Calculated properties

Crystal; Symmetry; Case; Functional; Remark; Result
GaCl(NSi2H6) + Cl⁻ channel of DEA to gaseous GaCl2(NSi2H6); -; -; ωB97M-V//ωB97X-D3(BJ); not checked against measurements; thermochemical threshold at 0 K 0.68 eV
gaseous GeH3F⁻; -; doublet, anion of: fluorogermane; ωB97X-D3(BJ); the ion is at best metastable; "maximum Hirshfeld spin population on a single H atom 0.17; unpaired spin population on fluorine from Hirshfeld analysis 0.14"
regular Si-Si bond with added NH near the interface of SiO2 on Si(001) (model 3); -; 1.6 angstroms inside the silicon from interface 1; HISS; "one site in one model; shallow levels aren't counted; a lower structure may be missing"; Fermi-level-independent charge state within the band gap of Si 0.00 e
RP Sr4Ti3O10; -; (001) film clamped to the lattice of SrMoO3, space group Aea2, the ideal Ruddlesden-Popper cell's axes a ≤ b; r2SCAN+rVV10; "not checked against measurements; the cell is polar, so this may be a frozen ferroelectric's response; its symmetry isn't settled"; polarization P from ionic displacements and formal charges 14.3 μC cm⁻²
bimolecular gas-phase abstraction step H + MoF5 → MoF4 + HF; -; -; ωB97M-V//ωB97X-D3(BJ); this method missed its lab check on transition metals' reaction enthalpies; "heat of reaction ΔH at 298 K -181.2 kJ mol⁻¹; reaction Gibbs energy Δ_rG at 100 °C and 1 bar -195.9 kJ mol⁻¹; reaction Gibbs energy Δ_rG at 200 °C and 1 bar -199.3 kJ mol⁻¹; reaction Gibbs energy Δ_rG at 300 °C and 1 bar -202.6 kJ mol⁻¹; reaction Gibbs energy Δ_rG at 400 °C and 1 bar -205.5 kJ mol⁻¹"
O-site N dopant in amorphous InGaZnO (In/Ga/Zn = 1/4/1); -; at the oxygen position bound to gallium at 1.82, 2.03 and 2.18 Å and to indium at 2.34 Å before defect formation; DFT-r2SCAN; "a learned potential made the glass; not checked against measurements, and a related check on crystals missed; one site in one model"; "energy of the oxygen vacancy filling reaction with half a molecule of N2 (defect charge 0 unfilled and -1 filled, Fermi level at the conduction band minimum, negative if favoured) -0.64 eV; energy of the oxygen vacancy filling reaction with half a molecule of N2 (defect charge +2 unfilled and -1 filled, Fermi level at the conduction band minimum, negative if favoured) -0.83 eV"
O vacancy with added N near the amorphous SiO2/amorphous InGaZnO4 interface (model 2); -; z = 0.5 Å into amorphous InGaZnO4, with z = 0 at interface 2; TASK; "one site in one model; shallow levels aren't counted; includes a wider rearrangement of the stack"; "most stable defect charge state with the Fermi energy at the amorphous InGaZnO4 valence-band edge 2 e; equilibrium charge state at E_F = E_C in a-InGaZnO4 -1 e"
amorphous In-Ga-Zn-O (In:Ga:Zn = 1:3:6); -; "Ga atom (bonded to 4 O; 3.18 Å from the defect) at an O vacancy (charge 0; the missing O was bonded to 1 In, 2 Ga and 1 Zn; nearest metals Ga at 1.6 Å, Ga at 1.7 Å, Zn at 1.8 Å, In at 2.8 Å and Ga at 3.2 Å)"; HSE06 on r2SCAN geometries; "such values missed their lab check; a learned potential made the glass"; ⁷¹Ga NMR quadrupolar coupling parameter C_Q 9.9 MHz
beta-silicon nitride; -; complex formed by an oxygen-on-nitrogen substitution and a boron-on-silicon substitution, charge -1, spin 1/2, on the N site with 3 Si at a mean 1.74 Å, about C1 symmetry, nucleus: O with 2 Si at 1.63 to 1.64 Å, part of the defect, 2.71 Å from the atom with the most spin; r2SCAN on HSE06 geometries; this charge is never the stable one; "¹⁷O quadrupole coupling constant -5.16 MHz; net spin within the atom's Voronoi cell 0.007 electrons"
aqueous cleavage of the Si-H bond of Si(SiH3)(PH2)(OH)-H (a cluster model of silicon with phosphorus) by F⁻; -; 3 additional explicit water molecules, 1 M etchant, associative mechanism; PBE0-D3(BJ)/SMD//B3LYP-D4; "this method missed its lab check; no saddle was found, so a constrained structure stands in for it"; ΔG(isolated reactants → transition state 2) for cleavage of the Si–H bond at 25 °C 81.7 kJ mol⁻¹
Σ67 (337)[1-10] symmetric tilt grain boundary in diamond-cubic C; -; -; DFT-PBEsol; "not checked against measurements; a lower structure may exist"; grain boundary formation energy 3.178 J m-2
amorphous InGaZnO4 of low density (5.53 g/cm³); -; hydroxyl's O at interstitial H (charge +1); LAK with a full core hole on r2SCAN geometries; "such values missed their lab check; a learned potential made the glass; some sites aren't minima in HSE06; some sites include a lasting rearrangement of the glass"; "centroid energy E_c of the O K-edge X-ray absorption spectrum (integration window 528–548 eV, 1 eV broadening, measured ZnO peak as energy calibrant, largest value for 16 sites) 539.78 eV; site-to-site variation (1σ) in the O K-edge XAS centroid energy across 16 sites 0.22 eV; O K-edge onset shift relative to the same atom without the defect, averaged over 16 sites 1.64 eV; shift of the O K-edge absorption threshold with respect to the same atom in the absence of the defect, minimum across 16 sites 0.89 eV; change in onset energy of an atom's O K-edge absorption on introducing the defect, highest of 16 sites 2.39 eV; 1σ scatter of the energy shift of the O K-edge XAS onset over 16 sites 0.36 eV"
elementary step CH3CCHC(CH3)O* → CH3CCHCCH3* + O* at the Al/Sc-terminated (111) surface of Al3Sc; -; -; r2SCAN+rVV10//rev-vdW-DF2; not checked against measurements; reaction energy with each species adsorbed separately -1.81 eV
C2H5* ⟶ CH3CH* + H* at the Si-terminated (011) facet of RhSi (MnP structure type, lattice constants b < a < c); -; -; RPBE//rev-vdW-DF2; -; E_a from the adsorbed reactant 1.36 eV
threefold-coordinated Si atom (O_3≡Si•) near the interface of SiO2 on polar 4H-SiC faces; -; 4.6 Å into the amorphous SiO2 from interface 1, the Si face, (0001), of 4H-SiC against SiO2, total charge 0, reaction: Si• + H2 → Si-H + H; DFT-HSE06; "one path at one site in one model; this method missed its lab check"; "activation energy of the forward reaction 0.46 eV; back-reaction barrier, E_b,rev 0.16 eV; energy of reaction (final minus initial state) 0.30 eV"
process e⁻ + GaH2(AsH3) → GaH2⁻ + AsH3 (DEA, gas phase); -; -; r2SCAN-D4//ωB97X-D3(BJ); not checked against measurements; thermochemical threshold at 0 K -0.66 eV
zinc-doped anatase TiO2 (8 f.u. cell, 1 Ti → Zn, 1 additional Zn inserted interstitially); -; lowest-energy config. found, stress = 0, SG P1, ideal anatase axes, a ≤ b, single domain, const. strain, T = 0 K; DFT-PBEsol; "the same calculation in r2SCAN+rVV10 missed its lab check; the cell is polar, so this may be a frozen ferroelectric's response"; "static relative permittivity ε_r (lowest principal value) 25.0; intermediate principal component of the diagonalized static dielectric tensor 43.8; maximum principal static relative permittivity 67.4"
one added water molecule (whole or as two hydroxyls) in amorphous Ga-Zn oxide (Ga:Zn = 2:1); -; at a site beside a void where it rests at charge 0 as two hydroxyls, with O bonded to Zn at 2.03 Å, Zn at 2.10 Å, Zn at 2.11 Å, and O bonded to Ga at 1.88 Å, Zn at 2.09 Å; HSE06 (relaxed in HSE06); "a learned potential made the glass; not checked against measurements, and a related check on crystals missed; one site in one model"; energy of two hydroxyls relative to the intact molecule -0.26 eV
alpha-MoSi2; I4/mmm; Sn on Si's site; RPBE; not checked against measurements; "lowest principal value of the force dipole tensor (positive when it dilates the crystal) 11.2 eV; second-largest principal component of the elastic dipole tensor (positive if the defect expands the lattice) 11.2 eV; largest principal value of the elastic dipole tensor (positive for lattice expansion) 14.7 eV"
gaseous InMe2I; -; name: iododimethylindium; binary-encounter-Bethe (BEB) theory on Hartree-Fock orbitals with an ωB97M-V threshold; not checked against measurements; "total EI cross section (70 eV) 15.3 Å²; total EI cross section (100 eV) 14.5 Å²; total EI cross section (200 eV) 11.2 Å²; total EI cross section (500 eV) 6.52 Å²; total EI cross section (1000 eV) 3.96 Å²"
wurtzite CoO(0001) with 5.7 bridging OH per nm² (a model of cobalt's native oxide) versus amorphous SiO2 with 4.1 OH per nm²; -; "initial uptake of tricarbonyl(trimethylenemethane)ruthenium after the inhibitor acetic acid (100 Pa; a full layer wherever it stays), precursor pressure of 10 Pa"; transition-state theory on HSE06-D3(BJ)//r2SCAN+rVV10 (no better than guessing on published processes); "r2SCAN+rVV10 missed its lab check on sticking probabilities; first steps on ideal surfaces, not a film's selectivity; one patch of a glass that a learned potential made; the reference surface relaxed to a lower form; the slab has a lower form; this approach missed its lab check on selectivity; uptake on SiO2 may be too high; uptake on oxidised Co may be too high"; "log10(rate on oxidised Co / rate on SiO2) at 150 °C -6.3; log10(rate on oxidised Co / rate on SiO2) at 250 °C -4.9"
cubic CoSi (cobalt monosilicide); P2_13, cubic; silicon vacancy defect; DFT-r2SCAN; this method missed its lab check on diffusion in compounds; "diffusion energy barrier 1.10 eV; activation energy for diffusion (formation + migration), stoichiometric crystal at 300 °C 2.46 eV"
the reaction Ir(acac)3(g) + 9/2 H2(g) → Ir(s) + 3 CH3CHCH2(g) + 3 CH2CO(g) + 3 H2O(g); -; acac: acetylacetonate; optB88-vdW//rev-vdW-DF2; this method missed its lab check, putting depositions too far uphill; "ΔE_elec of reaction 3.06 eV; free energy of reaction, ΔG_r, at 200 °C and a partial pressure of 1 bar for each gas -0.52 eV; free energy of reaction, ΔG_r, at 300 °C and a partial pressure of 1 bar for each gas -1.31 eV; free energy of reaction, ΔG_r, at 400 °C and a partial pressure of 1 bar for each gas -2.07 eV"
wurtzite AlN with Nd on 4.17% of the cation sites; -; stress-free, one quasi-random Al46Nd2N48 cell; DFT-HSE06; -; piezoelectrically stiffened longitudinal sound velocity along the c axis 10.38 km/s
amorphous In-Ga-Zn-O (In:Ga:Zn = 1:2:1); -; "Zn atom (bonded to 4 O; 2.45 Å from the defect) at interstitial H (charge -1; as a hydroxyl; nearest metals Zn at 2.4 Å, Ga at 2.5 Å, Zn at 2.6 Å, Ga at 2.7 Å and Zn at 2.7 Å)"; HSE06 on r2SCAN geometries; "such values missed their lab check; a learned potential made the glass; it may ionize in a larger cell; metals trap two of the electrons, and in HSE06 such forms are almost never as stable as charge +1"; ⁶⁷Zn quadrupole coupling constant (C_Q) 16.9 MHz
diamond cubic silicon; Fd-3m, cubic; complex formed by a substitutional zinc dopant and a substitutional boron dopant, charge 0, spin 1/2, about Cs symmetry, nucleus: Si with 4 Si at 2.36 to 2.37 Å, 3.81 Å from the atom with the most spin, mean of 2 alike, the lower in isotropic coupling's size of 2 such; r2SCAN on HSE06 geometries; "the ground state is unsure; probably depends on the cell's size; the isotropic part lacks core polarization"; "isotropic ²⁹Si hyperfine parameter A_iso -7.58 MHz; anisotropic HF interaction constant b for ²⁹Si (defined by A∥ = a + 2b) -2.78 MHz"
nitrogen substituting for oxygen in amorphous indium zinc oxide with In:Zn = 5:1; -; on a threefold-coordinated O site with Zn (1.87, 1.91 Å) and In (2.03 Å) neighbors in the pristine host; DFT-r2SCAN; "a learned potential made the glass; not checked against measurements, and a related check on crystals missed; a single hole may be bound too weakly; one site in one model"; "(0/1+) charge transition level below the CBM 0.17 eV; (0/1+) charge transition level above the VBM 0.86 eV"
H_i defect in amorphous In-Zn oxide, cation ratio In:Zn = 1:3; -; 153-atom supercell, sample 7; r2SCAN + transition-state theory; "a learned potential made the glass; the activation energy is too high, to judge by measurements"; "activation energy of the defect's diffusivity at charge +1, 100 to 400 °C 1.27 eV; log10 of the diffusion prefactor in cm²/s (charge +1, 100 to 400 °C) -0.5"
wurtzite Al0.75Sc0.25N with substitutional Si (8.33% of cations) and substitutional C (8.33% of anions); -; no applied stress, one SQS realization with cell contents Al32Sc12Si4C4N44; DFT-r2SCAN; not checked against measurements; "unit-cell parameter a 3.227 angstrom; unit-cell edge c 4.991 angstrom"
nitrogen substituting for oxygen in amorphous indium zinc oxide with In:Zn = 1:2; -; mean value over the sites; HISS; "a learned potential made the glass; not checked against measurements, and a related check on crystals missed"; "energy of the oxygen vacancy filling reaction with half a molecule of N2 (defect charge 0 unfilled and -1 filled, Fermi level at the conduction band minimum, negative if favoured) 0.51 eV; energy of the oxygen vacancy filling reaction with half a molecule of N2 (defect charge +2 unfilled and -1 filled, Fermi level at the conduction band minimum, negative if favoured) 0.09 eV"
HfO2:C (6.25 cat%) in the monoclinic P21/c phase; -; no applied stress, one SQS realization with cell contents Hf30C2O64; DFT (LDA); not checked against measurements; "min(a_pc, b_pc, c_pc) 5.082 angstrom; second-longest pseudocubic lattice parameter 5.098 angstrom; long-axis lattice parameter of the pseudocubic cell 5.242 angstrom"
AlF* → Al* + F* on Mo(321); -; -; optB88-vdW//rev-vdW-DF2; the same calculation in rev-vdW-DF2 missed its lab check; "E_a from the adsorbed reactant 0.44 eV; apparent activation energy relative to the gas-phase reactant -2.52 eV"